DFT results

Within DFT (r2SCAN), SrNi3Si2 (P63/mmc) is found to have an imaginary part of the interband dielectric function at 0.5 eV of 20, an imaginary part of the interband dielectric function at 0.75 eV of 17, an imaginary part of the interband dielectric function at 1 eV of 10, an imaginary part of the interband dielectric function at 1.25 eV of 12, an imaginary part of the interband dielectric function at 1.5 eV of 12 and an imaginary part of the interband dielectric function at 2 eV of 10.
La2NiAu3Ge4 (P-4m2) was studied in DFT (r2SCAN), where its imaginary part of the interband dielectric function at 0.5 eV equals 61, its imaginary part of the interband dielectric function at 0.75 eV equals 35, its imaginary part of the interband dielectric function at 1 eV equals 21, its imaginary part of the interband dielectric function at 1.25 eV equals 20, its imaginary part of the interband dielectric function at 1.5 eV equals 22 and its imaginary part of the interband dielectric function at 2 eV equals 19.
Nb3VRu2 (Cmmm) was studied in DFT (r2SCAN), where its imaginary part of the interband dielectric function at 3 eV equals 24 and its imaginary part of the interband dielectric function at 5 eV equals 17.
Sr3Ga4 (Cmcm) was studied in DFT (r2SCAN), where its imaginary part of the interband dielectric function at 0.5 eV equals 84, its imaginary part of the interband dielectric function at 0.75 eV equals 36, its imaginary part of the interband dielectric function at 1 eV equals 25, its imaginary part of the interband dielectric function at 1.25 eV equals 25, its imaginary part of the interband dielectric function at 1.5 eV equals 25 and its imaginary part of the interband dielectric function at 2 eV equals 18.
Within DFT (r2SCAN), MgPdAg (Cm) is found to have an imaginary part of the interband dielectric function at 3 eV of 7.1 and an imaginary part of the interband dielectric function at 5 eV of 3.9.
Pd2CuAu (R3m) was studied in DFT (r2SCAN), where its imaginary part of the interband dielectric function at 0.5 eV equals 42, its imaginary part of the interband dielectric function at 0.75 eV equals 36, its imaginary part of the interband dielectric function at 1 eV equals 32, its imaginary part of the interband dielectric function at 1.25 eV equals 30, its imaginary part of the interband dielectric function at 1.5 eV equals 27 and its imaginary part of the interband dielectric function at 2 eV equals 18.
LaNb2Ga4 (I4/mmm) was studied in DFT (r2SCAN), where its imaginary part of the interband dielectric function at 3 eV equals 19 and its imaginary part of the interband dielectric function at 5 eV equals 9.2.
Within DFT (r2SCAN), Ag8In2Ga (C2/m) is found to have an imaginary part of the interband dielectric function at 3 eV of 6.6 and an imaginary part of the interband dielectric function at 5 eV of 3.4.
Ca2PdPt2 (C2/c) was studied in DFT (r2SCAN), where its imaginary part of the interband dielectric function at 3 eV equals 10 and its imaginary part of the interband dielectric function at 5 eV equals 6.5.
ZrTa2B6 (P6/mmm) was studied in DFT (r2SCAN), where its imaginary part of the interband dielectric function at 0.5 eV equals 58, its imaginary part of the interband dielectric function at 0.75 eV equals 36, its imaginary part of the interband dielectric function at 1 eV equals 24, its imaginary part of the interband dielectric function at 1.25 eV equals 20, its imaginary part of the interband dielectric function at 1.5 eV equals 17 and its imaginary part of the interband dielectric function at 2 eV equals 14.
SrCo4Ge6 (I-42m) was studied in DFT (r2SCAN), where its imaginary part of the interband dielectric function at 3 eV equals 19 and its imaginary part of the interband dielectric function at 5 eV equals 11.
Rb2In7Bi (P-4m2) was studied in DFT (r2SCAN), where its imaginary part of the interband dielectric function at 3 eV equals 14 and its imaginary part of the interband dielectric function at 5 eV equals 3.5.
Within DFT (r2SCAN), Rh6In5Ga (Cmmm) is found to have an imaginary part of the interband dielectric function at 0.5 eV of 19, an imaginary part of the interband dielectric function at 0.75 eV of 23, an imaginary part of the interband dielectric function at 1 eV of 20, an imaginary part of the interband dielectric function at 1.25 eV of 18, an imaginary part of the interband dielectric function at 1.5 eV of 16 and an imaginary part of the interband dielectric function at 2 eV of 16.
LaYZnIn (F-43m) was studied in DFT (r2SCAN), where its imaginary part of the interband dielectric function at 0.5 eV equals 40, its imaginary part of the interband dielectric function at 0.75 eV equals 25, its imaginary part of the interband dielectric function at 1 eV equals 23, its imaginary part of the interband dielectric function at 1.25 eV equals 28, its imaginary part of the interband dielectric function at 1.5 eV equals 32 and its imaginary part of the interband dielectric function at 2 eV equals 23.
Zr2Ru5GeB2 (P4/mbm) was studied in DFT (r2SCAN), where its imaginary part of the interband dielectric function at 0.5 eV equals 36, its imaginary part of the interband dielectric function at 0.75 eV equals 26, its imaginary part of the interband dielectric function at 1 eV equals 18, its imaginary part of the interband dielectric function at 1.25 eV equals 13, its imaginary part of the interband dielectric function at 1.5 eV equals 15 and its imaginary part of the interband dielectric function at 2 eV equals 20.
V2Ru5Ir (Cm) was studied in DFT (r2SCAN), where its imaginary part of the interband dielectric function at 3 eV equals 34 and its imaginary part of the interband dielectric function at 5 eV equals 9.9.
Within DFT (r2SCAN), TiTaCrRh (F-43m) is found to have an imaginary part of the interband dielectric function at 3 eV of 19 and an imaginary part of the interband dielectric function at 5 eV of 14.
Within DFT (r2SCAN), Y4Ag2In5 (P2/m) is found to have an imaginary part of the interband dielectric function at 3 eV of 13 and an imaginary part of the interband dielectric function at 5 eV of 5.9.
Within DFT (r2SCAN), Zr4Pd7Ga6 (Im-3m) is found to have an imaginary part of the interband dielectric function at 0.5 eV of 63, an imaginary part of the interband dielectric function at 0.75 eV of 66, an imaginary part of the interband dielectric function at 1 eV of 54, an imaginary part of the interband dielectric function at 1.25 eV of 30, an imaginary part of the interband dielectric function at 1.5 eV of 18 and an imaginary part of the interband dielectric function at 2 eV of 16.
Within DFT (r2SCAN), Ca2Au2In3 (C2/m) is found to have an imaginary part of the interband dielectric function at 3 eV of 8.6 and an imaginary part of the interband dielectric function at 5 eV of 4.8.
VNi9Al2 (P4/mmm) was studied in DFT (r2SCAN), where its imaginary part of the interband dielectric function at 0.5 eV equals 41, its imaginary part of the interband dielectric function at 0.75 eV equals 58, its imaginary part of the interband dielectric function at 1 eV equals 65, its imaginary part of the interband dielectric function at 1.25 eV equals 69, its imaginary part of the interband dielectric function at 1.5 eV equals 56 and its imaginary part of the interband dielectric function at 2 eV equals 33.
Ba3CaPd (Pm-3m) was studied in DFT (r2SCAN), where its imaginary part of the interband dielectric function at 0.5 eV equals 34, its imaginary part of the interband dielectric function at 0.75 eV equals 43, its imaginary part of the interband dielectric function at 1 eV equals 22, its imaginary part of the interband dielectric function at 1.25 eV equals 21, its imaginary part of the interband dielectric function at 1.5 eV equals 12 and its imaginary part of the interband dielectric function at 2 eV equals 6.6.
La6IrP2S3 (C2/m) was studied in r²SCAN+rVV10, where its imaginary part of the interband dielectric function at 3 eV equals 9.0 and its imaginary part of the interband dielectric function at 5 eV equals 7.5.
Within DFT (r2SCAN), Mg3NiRu2Sn3 (P-62m) is found to have an imaginary part of the interband dielectric function at 3 eV of 13 and an imaginary part of the interband dielectric function at 5 eV of 13.